DFT results

At the WC level, InAl3P2As2 (Amm2) shows a calculated Eg (direct) of 1.127 eV.
According to PBEsol, LaZnAl2Si (Fmm2) has a density of states within about 0.4 eV of the Fermi energy of 0.452 states/eV per atom.
At the MACE-MPA-0 (machine-learned potential) level, Cd4Sn2SeTe5 (P3m1) shows a lowest q = 0 optical phonon frequency ν_opt (minus sign if imaginary) of 11.24 1/cm.
At the MACE-MPA-0 (machine-learned potential) level, Cs2MoO2S2 (C2/c) (-1.2% biaxial strain in the (001) plane) shows an E_strain of 0.638 meV atom⁻¹ and an average in-plane stress (tensile positive) of -0.296 GPa.
At the PBEsol level, cubic AlN (F-43m) (-3% uniaxial strain parallel to [110]) shows a lowest q = 0 optical phonon frequency ν_opt (minus sign if imaginary) of 652.8 1/cm, an average high-frequency dielectric constant of 4.634 and a n∞ (orientational average) of 2.153. In experiments on unstrained AlN (P63mc), the refractive index is 2.15 (infrared). In experiments on unstrained AlN (zinc blende, F-43m), the electronic permittivity is 4.2.
At the r²SCAN level, AlGa2PO7 (Cm) (remark: doubtful) shows a harmonic average of the effective mass of holes over crystal directions of 2.563 m0.
According to r²SCAN, Hg2Zn3S2Se3 (R3m) (at the lattice parameters of Cd2Zn3S2Se3) has an average nearest-neighbor distance ⟨dNN⟩ of 2.438 angstrom and an avg. NN distance at the Hg site (4 neighbors) of 2.579 angstrom.
According to PBEsol, LaRu2Si2N (I4/mmm) (+3% uniaxial strain parallel to [110]) has a density of states within about 0.2 eV of the Fermi energy of 0.260 states/eV per atom, an E_strain of 7.216 meV atom⁻¹ and a σ_uniaxial (tensile > 0) of 4.927 GPa.